Computed values

Crystal	Space group	Theory	Energy of formation [eV per atom]
tetragonal Pd3CrS4	No. 84	DFT-r2SCAN	-0.53